First-principles data

According to optB88-vdW//rev-vdW-DF2, the reaction 5 Ti(CH$_{3}$CH(CH$_{3}$)O)4(g) + 6 SiH$_{3}$Cl(g) → Ti$_{5}$Si$_{3}$(s) + 20 CH$_{3}$C(CH$_{3}$)O(g) + 3 SiH$_{2}$Cl$_{2}$(g) + 16 H$_{2}$(g) (remark: this method missed its lab check, putting depositions too far uphill) has an electronic energy of reaction of 30.73 eV, a Gibbs free energy of reaction at 200 °C and 1 bar partial pressure of each gas of 7.00 eV, a Gibbs free energy of reaction at 300 °C and 1 bar partial pressure of each gas of 2.83 eV and a Gibbs free energy of reaction at 400 °C and 1 bar partial pressure of each gas of -1.35 eV.
At the RPBE//rev-vdW-DF2 level, the deposition of MoSi$_{2}$(s) from MoI$_{4}$(g) and 12 SiH$_{2}$Cl$_{2}$(g), releasing 8 SiHCl$_{3}$(g), 2 SiI$_{2}$(g) and 8 H$_{2}$(g) (remark: this method missed its lab check, putting depositions too far uphill) shows an electronic energy of reaction of -0.36 eV, a Gibbs free energy of reaction at 200 °C and 1 bar partial pressure of each gas of -2.90 eV, a Gibbs free energy of reaction at 300 °C and 1 bar partial pressure of each gas of -3.35 eV and a Gibbs free energy of reaction at 400 °C and 1 bar partial pressure of each gas of -3.82 eV.
According to optB88-vdW//rev-vdW-DF2, the reaction Ru(acac)3(g) + 7 AlH3(N(CH3)3)(g) → RuAl6(s) + AlH2(acac)(g) + 7 N(CH3)3(g) + 2 CH3CHCH2(g) + 4 CO(g) + 21/2 H2(g) (acac: acetylacetonate) (remark: this method missed its lab check, putting depositions too far uphill) has an electronic energy of reaction of 2.85 eV, a Gibbs free energy of reaction at 200 °C and 1 bar partial pressure of each gas of -8.90 eV, a Gibbs free energy of reaction at 300 °C and 1 bar partial pressure of each gas of -11.11 eV and a Gibbs free energy of reaction at 400 °C and 1 bar partial pressure of each gas of -13.34 eV.
According to rev-vdW-DF2, the reaction Ru(tmm)(CO)3(g) + 4 H2O(g) → Ru(s) + 7 CO(g) + 7 H2(g) (tmm: trimethylenemethane) (remark: this method missed its lab check, putting depositions too far uphill) has an electronic energy of reaction of 8.99 eV, a Gibbs free energy of reaction at 200 °C and 1 bar partial pressure of each gas of 1.59 eV, a Gibbs free energy of reaction at 300 °C and 1 bar partial pressure of each gas of 0.39 eV and a Gibbs free energy of reaction at 400 °C and 1 bar partial pressure of each gas of -0.82 eV.
According to RPBE//rev-vdW-DF2, the reaction Ir(hfac)(CO)2(g) + 5/4 N2H4(g) → Ir(s) + CF3CHO(g) + 2 HCN(g) + 3 CO(g) + 1/4 N2(g) + 3 HF(g) (hfac: hexafluoroacetylacetonate) (remark: this method missed its lab check, putting depositions too far uphill) has an electronic energy of reaction of 2.18 eV, a Gibbs free energy of reaction at 200 °C and 1 bar partial pressure of each gas of -3.72 eV, a Gibbs free energy of reaction at 300 °C and 1 bar partial pressure of each gas of -4.82 eV and a Gibbs free energy of reaction at 400 °C and 1 bar partial pressure of each gas of -5.91 eV.
At the r2SCAN+rVV10//rev-vdW-DF2 level, the reaction Ta(N(CH3)2)5(g) + 2 SiH3N(CH3)2(g) → TaSi2(s) + 7 CH3NCH2(g) + 13/2 H2(g) (remark: this method missed its lab check, putting depositions too far uphill) shows an electronic energy of reaction of 9.28 eV, a Gibbs free energy of reaction at 200 °C and 1 bar partial pressure of each gas of 0.90 eV, a Gibbs free energy of reaction at 300 °C and 1 bar partial pressure of each gas of -0.56 eV and a Gibbs free energy of reaction at 400 °C and 1 bar partial pressure of each gas of -2.04 eV.
According to r2SCAN+rVV10//rev-vdW-DF2, WCl$_{6}$(g) + 3 H$_{2}$(g) → W(s) + 6 HCl(g) (remark: this method missed its lab check, putting depositions too far uphill) has an electronic energy of reaction of 1.15 eV, a Gibbs free energy of reaction at 200 °C and 1 bar partial pressure of each gas of -0.43 eV, a Gibbs free energy of reaction at 300 °C and 1 bar partial pressure of each gas of -0.75 eV and a Gibbs free energy of reaction at 400 °C and 1 bar partial pressure of each gas of -1.07 eV.
According to rev-vdW-DF2, the reaction MoBr4(g) + 1/2 N2H4(g) → MoN(s) + 2 Br2(g) + H2(g) (remark: this method missed its lab check, putting depositions too far uphill) has an electronic energy of reaction of 1.34 eV, a Gibbs free energy of reaction at 200 °C and 1 bar partial pressure of each gas of 0.46 eV, a Gibbs free energy of reaction at 300 °C and 1 bar partial pressure of each gas of 0.33 eV and a Gibbs free energy of reaction at 400 °C and 1 bar partial pressure of each gas of 0.20 eV.
According to optB88-vdW//rev-vdW-DF2, the reaction Cu(P(CH3)3)Cp(g) + 1/3 NH3(g) → Cu(s) + CpH(g) + P(CH3)3(g) + 1/6 N2(g) (remark: this method missed its lab check, putting depositions too far uphill) has an electronic energy of reaction of -0.12 eV, a Gibbs free energy of reaction at 200 °C and 1 bar partial pressure of each gas of -0.71 eV, a Gibbs free energy of reaction at 300 °C and 1 bar partial pressure of each gas of -0.81 eV and a Gibbs free energy of reaction at 400 °C and 1 bar partial pressure of each gas of -0.91 eV.
According to r2SCAN+rVV10//rev-vdW-DF2, the reaction Co(tmeda)Cl2(g) + 4/21 O3(g) → Co(s) + 6/7 tmeda(g) + 2/7 HCN(g) + 4/7 CO(g) + 2 HCl(g) (tmeda: tetramethylethylenediamine) (remark: this method missed its lab check, putting depositions too far uphill) has an electronic energy of reaction of 1.57 eV, a Gibbs free energy of reaction at 200 °C and 1 bar partial pressure of each gas of -0.50 eV, a Gibbs free energy of reaction at 300 °C and 1 bar partial pressure of each gas of -0.86 eV and a Gibbs free energy of reaction at 400 °C and 1 bar partial pressure of each gas of -1.22 eV.
At the RPBE//rev-vdW-DF2 level, the reaction W((CH3)3CN)2(N(CH3)2)2(g) + 2 SiCl4(g) + 5 H2(g) → WSi2(s) + 2 CH3C(CH2)CH3(g) + 2 CH3NCH2(g) + 8 HCl(g) + 2 NH3(g) (remark: this method missed its lab check, putting depositions too far uphill) shows an electronic energy of reaction of 5.96 eV, a Gibbs free energy of reaction at 200 °C and 1 bar partial pressure of each gas of 1.08 eV, a Gibbs free energy of reaction at 300 °C and 1 bar partial pressure of each gas of 0.09 eV and a Gibbs free energy of reaction at 400 °C and 1 bar partial pressure of each gas of -0.88 eV.
According to RPBE//rev-vdW-DF2, the reaction 5 MoCl4(g) + 29/3 SiH3CH3(g) → Mo5Si3(s) + 20/3 SiHCl3(g) + 67/6 H2(g) + 29/3 CH3(g) (remark: this method missed its lab check, putting depositions too far uphill) has an electronic energy of reaction of 5.91 eV, a Gibbs free energy of reaction at 200 °C and 1 bar partial pressure of each gas of -2.19 eV, a Gibbs free energy of reaction at 300 °C and 1 bar partial pressure of each gas of -3.60 eV and a Gibbs free energy of reaction at 400 °C and 1 bar partial pressure of each gas of -5.03 eV.
According to optB88-vdW//rev-vdW-DF2, the reaction 1/2 Al(CH3)3(g) + NiCl2(g) → Ni(s) + 1/2 Al(CH3)Cl2(g) + CH3Cl(g) (remark: this method missed its lab check, putting depositions too far uphill) has an electronic energy of reaction of -2.25 eV, a Gibbs free energy of reaction at 200 °C and 1 bar partial pressure of each gas of -1.99 eV, a Gibbs free energy of reaction at 300 °C and 1 bar partial pressure of each gas of -1.94 eV and a Gibbs free energy of reaction at 400 °C and 1 bar partial pressure of each gas of -1.89 eV.
According to RPBE//rev-vdW-DF2, the reaction Ti(CH3)2Cp2(g) + 2 SiH4(g) → TiSi2(s) + 4 C2H2(g) + 4 CH4(g) (remark: this method missed its lab check, putting depositions too far uphill) has an electronic energy of reaction of 3.25 eV, a Gibbs free energy of reaction at 200 °C and 1 bar partial pressure of each gas of -0.31 eV, a Gibbs free energy of reaction at 300 °C and 1 bar partial pressure of each gas of -1.07 eV and a Gibbs free energy of reaction at 400 °C and 1 bar partial pressure of each gas of -1.82 eV.
According to r2SCAN+rVV10//rev-vdW-DF2, the reaction TaI5(g) + NH3(g) → TaN(s) + 3/2 H2(g) + 5/2 I2(g) (remark: this method missed its lab check, putting depositions too far uphill) has an electronic energy of reaction of 1.95 eV, a Gibbs free energy of reaction at 200 °C and 1 bar partial pressure of each gas of 0.60 eV, a Gibbs free energy of reaction at 300 °C and 1 bar partial pressure of each gas of 0.39 eV and a Gibbs free energy of reaction at 400 °C and 1 bar partial pressure of each gas of 0.19 eV.
According to optB88-vdW//rev-vdW-DF2, the reaction of ScBr$_{3}$(g) with 5/2 SiH$_{2}$Cl$_{2}$(g) to give ScSi(s), 3/2 SiBr$_{2}$(g) and 5 HCl(g) (remark: this method missed its lab check, putting depositions too far uphill) has an electronic energy of reaction of 6.46 eV, a Gibbs free energy of reaction at 200 °C and 1 bar partial pressure of each gas of 4.58 eV, a Gibbs free energy of reaction at 300 °C and 1 bar partial pressure of each gas of 4.21 eV and a Gibbs free energy of reaction at 400 °C and 1 bar partial pressure of each gas of 3.85 eV.
At the r2SCAN+rVV10//rev-vdW-DF2 level, the reaction Ni(iPr-amd)2(g) + AlI3(g) → NiAl(s) + HiPr-amd(g) + CH3CHCH2(g) + 2/3 CH3CCH(g) + CH3CN(g) + HCN(g) + 5/3 H2(g) + 3/2 I2(g) (HiPr-amd: N,N'-diisopropylacetamidine, iPr-amd: N,N'-diisopropylacetamidinate) (remark: this method missed its lab check, putting depositions too far uphill) shows an electronic energy of reaction of 6.53 eV, a Gibbs free energy of reaction at 200 °C and 1 bar partial pressure of each gas of 1.47 eV, a Gibbs free energy of reaction at 300 °C and 1 bar partial pressure of each gas of 0.56 eV and a Gibbs free energy of reaction at 400 °C and 1 bar partial pressure of each gas of -0.35 eV.
According to RPBE//rev-vdW-DF2, the reaction MoCp2Cl2(g) + 5/3 O2(g) → Mo(s) + 4/3 CpH(g) + 10/3 CO(g) + 2 HCl(g) (remark: this method missed its lab check, putting depositions too far uphill) has an electronic energy of reaction of -2.70 eV, a Gibbs free energy of reaction at 200 °C and 1 bar partial pressure of each gas of -6.21 eV, a Gibbs free energy of reaction at 300 °C and 1 bar partial pressure of each gas of -6.85 eV and a Gibbs free energy of reaction at 400 °C and 1 bar partial pressure of each gas of -7.49 eV.
According to RPBE//rev-vdW-DF2, the reaction 13 Al(CH3CH(CH2)CH3)3(g) + 3 [CuI]3(g) → Cu9Al4(s) + 9 Al(CH3CH(CH2)CH3)2I(g) + 21 CH3C(CH2)CH3(g) + 21/2 H2(g) (remark: this method missed its lab check, putting depositions too far uphill) has an electronic energy of reaction of 0.31 eV, a Gibbs free energy of reaction at 200 °C and 1 bar partial pressure of each gas of -19.83 eV, a Gibbs free energy of reaction at 300 °C and 1 bar partial pressure of each gas of -23.42 eV and a Gibbs free energy of reaction at 400 °C and 1 bar partial pressure of each gas of -27.03 eV.
According to rev-vdW-DF2, the reaction Pt(CH3)3Cp(g) → Pt(s) + 4 C2H2(g) + 3 H2(g) (remark: this method missed its lab check, putting depositions too far uphill) has an electronic energy of reaction of 8.67 eV, a Gibbs free energy of reaction at 200 °C and 1 bar partial pressure of each gas of 3.79 eV, a Gibbs free energy of reaction at 300 °C and 1 bar partial pressure of each gas of 2.95 eV and a Gibbs free energy of reaction at 400 °C and 1 bar partial pressure of each gas of 2.11 eV.
According to optB88-vdW//rev-vdW-DF2, the reaction Rh(hfac)(CO)2(g) + 2 HCOOH(g) → Rh(s) + CF3CHO(g) + 7 CO(g) + 1/2 H2(g) + 3 HF(g) (hfac: hexafluoroacetylacetonate) (remark: this method missed its lab check, putting depositions too far uphill) has an electronic energy of reaction of 5.71 eV, a Gibbs free energy of reaction at 200 °C and 1 bar partial pressure of each gas of -1.25 eV, a Gibbs free energy of reaction at 300 °C and 1 bar partial pressure of each gas of -2.55 eV and a Gibbs free energy of reaction at 400 °C and 1 bar partial pressure of each gas of -3.84 eV.
At the RPBE//rev-vdW-DF2 level, the overall deposition reaction Al(C$_{2}$H$_{5}$)$_{3}$(g) + 12 Ti(CH$_{3}$)Cl$_{3}$(g) → Ti$_{3}$Al(s) + 9 TiCl$_{4}$(g) + 9 C$_{2}$H$_{2}$(g) + 33/2 H$_{2}$(g) (remark: this method missed its lab check, putting depositions too far uphill) shows an electronic energy of reaction of 26.61 eV, a Gibbs free energy of reaction at 200 °C and 1 bar partial pressure of each gas of 11.61 eV, a Gibbs free energy of reaction at 300 °C and 1 bar partial pressure of each gas of 9.16 eV and a Gibbs free energy of reaction at 400 °C and 1 bar partial pressure of each gas of 6.68 eV.
According to optB88-vdW//rev-vdW-DF2, the reaction ZrCp2Cl2(g) + 2 SiH3CH3(g) → ZrSi2(s) + 2 CpH(g) + 2 CH4(g) + 2 HCl(g) (remark: this method missed its lab check, putting depositions too far uphill) has an electronic energy of reaction of 3.03 eV, a Gibbs free energy of reaction at 200 °C and 1 bar partial pressure of each gas of 1.30 eV, a Gibbs free energy of reaction at 300 °C and 1 bar partial pressure of each gas of 0.93 eV and a Gibbs free energy of reaction at 400 °C and 1 bar partial pressure of each gas of 0.56 eV.
According to RPBE//rev-vdW-DF2, the reaction 4 Pt(s) + Si2H6(g) → 2 Pt2Si(s) + 3 H2(g) (remark: not checked against measurements) has an electronic energy of reaction of -4.37 eV, a Gibbs free energy of reaction at 200 °C and 1 bar partial pressure of each gas of -5.34 eV, a Gibbs free energy of reaction at 300 °C and 1 bar partial pressure of each gas of -5.51 eV and a Gibbs free energy of reaction at 400 °C and 1 bar partial pressure of each gas of -5.69 eV.
At the RPBE//rev-vdW-DF2 level, the reaction Ni(dmap)2(g) + 4 SiH3Cl(g) → NiSi2(s) + Hdmap(g) + CH3N(CH3)CH2C(CH3)O(g) + 2 SiH2Cl2(g) + 4 H2(g) (Hdmap: 1-dimethylamino-2-propanol, dmap: 1-dimethylamino-2-propoxide) (remark: this method missed its lab check, putting depositions too far uphill) shows an electronic energy of reaction of -1.65 eV, a Gibbs free energy of reaction at 200 °C and 1 bar partial pressure of each gas of -3.87 eV, a Gibbs free energy of reaction at 300 °C and 1 bar partial pressure of each gas of -4.29 eV and a Gibbs free energy of reaction at 400 °C and 1 bar partial pressure of each gas of -4.71 eV.
According to optB88-vdW//rev-vdW-DF2, the reaction 2 Ni(CH2CHCH2)Cp(g) + 7 Al(CH3)3(g) + 17/2 H2(g) → Ni2Al3(s) + 2 Al(CH2CHCH2)(CH3)2(g) + 2 AlCp(g) + 17 CH4(g) (remark: this method missed its lab check, putting depositions too far uphill) has an electronic energy of reaction of -13.62 eV, a Gibbs free energy of reaction at 200 °C and 1 bar partial pressure of each gas of -12.71 eV, a Gibbs free energy of reaction at 300 °C and 1 bar partial pressure of each gas of -12.82 eV and a Gibbs free energy of reaction at 400 °C and 1 bar partial pressure of each gas of -12.87 eV.
At the RPBE//rev-vdW-DF2 level, the reaction Ni(tmeda)Cl2(g) + 6 [AlH(CH3)2]2(g) → NiAl3(s) + 7 Al(CH3)3(g) + 2 Al(CH3)2Cl(g) + CH3N(CH3)CH2CH2NCH2(g) + 13/2 H2(g) (tmeda: tetramethylethylenediamine) (remark: this method missed its lab check, putting depositions too far uphill) shows an electronic energy of reaction of 0.39 eV, a Gibbs free energy of reaction at 200 °C and 1 bar partial pressure of each gas of -7.25 eV, a Gibbs free energy of reaction at 300 °C and 1 bar partial pressure of each gas of -8.68 eV and a Gibbs free energy of reaction at 400 °C and 1 bar partial pressure of each gas of -10.11 eV.
According to RPBE//rev-vdW-DF2, the reaction 7 CoSi(s) + Co(iPr-amd)2(g) → 4 Co2Si(s) + Si3N4(s) + 15/2 C(s) + 17/2 CH4(g) (iPr-amd: N,N'-diisopropylacetamidinate) (remark: this method missed its lab check, putting depositions too far uphill) has an electronic energy of reaction of -8.80 eV, a Gibbs free energy of reaction at 200 °C and 1 bar partial pressure of each gas of -13.91 eV, a Gibbs free energy of reaction at 300 °C and 1 bar partial pressure of each gas of -14.82 eV and a Gibbs free energy of reaction at 400 °C and 1 bar partial pressure of each gas of -15.71 eV.
At the r2SCAN+rVV10//rev-vdW-DF2 level, the reaction Co(iPr-amd)2(g) + 2 SiH4(g) → CoSi2(s) + 2 HiPr-amd(g) + 3 H2(g) (HiPr-amd: N,N'-diisopropylacetamidine, iPr-amd: N,N'-diisopropylacetamidinate) (remark: this method missed its lab check, putting depositions too far uphill) shows an electronic energy of reaction of -2.99 eV, a Gibbs free energy of reaction at 200 °C and 1 bar partial pressure of each gas of -4.15 eV, a Gibbs free energy of reaction at 300 °C and 1 bar partial pressure of each gas of -4.40 eV and a Gibbs free energy of reaction at 400 °C and 1 bar partial pressure of each gas of -4.66 eV.
At the optB88-vdW//rev-vdW-DF2 level, the reaction 19 Mo2N(s) + Mo(N(CH3)2)4(g) → 8 Mo2C(s) + 23 MoN(s) + 12 H2(g) (remark: this method missed its lab check, putting depositions too far uphill) shows an electronic energy of reaction of -6.58 eV, a Gibbs free energy of reaction at 200 °C and 1 bar partial pressure of each gas of -13.94 eV, a Gibbs free energy of reaction at 300 °C and 1 bar partial pressure of each gas of -14.92 eV and a Gibbs free energy of reaction at 400 °C and 1 bar partial pressure of each gas of -15.91 eV.
According to rev-vdW-DF2, the reaction TiF4(g) + 4/3 NH3(g) → TiN(s) + 1/6 N2(g) + 4 HF(g) (remark: this method missed its lab check, putting depositions too far uphill) has an electronic energy of reaction of 3.01 eV, a Gibbs free energy of reaction at 200 °C and 1 bar partial pressure of each gas of 1.85 eV, a Gibbs free energy of reaction at 300 °C and 1 bar partial pressure of each gas of 1.64 eV and a Gibbs free energy of reaction at 400 °C and 1 bar partial pressure of each gas of 1.43 eV.
At the r2SCAN+rVV10//rev-vdW-DF2 level, the reaction 7 [Al(CH3)2Cl]2(g) + ZrF4(g) → ZrAl3(s) + 7 Al(CH3)Cl2(g) + 4 AlF(g) + 21 CH3(g) (remark: this method missed its lab check, putting depositions too far uphill) shows an electronic energy of reaction of 51.63 eV, a Gibbs free energy of reaction at 200 °C and 1 bar partial pressure of each gas of 32.19 eV, a Gibbs free energy of reaction at 300 °C and 1 bar partial pressure of each gas of 28.65 eV and a Gibbs free energy of reaction at 400 °C and 1 bar partial pressure of each gas of 25.17 eV.